DFT results

LiBiO2 in P4mm by r²SCAN → hole mass (harmonic mean over directions) 0.750 m_e
Co<sub>3</sub>Au<sub>3</sub>Sn<sub>2</sub> in Amm2, [100] axis strained uniaxially by -3% by PBEsol → density of states within about 0.2 eV of the Fermi level 1.108 states/eV per atom, spin polarisation near the Fermi level -61.87 %, largest spin moment on one atom 1.572 μB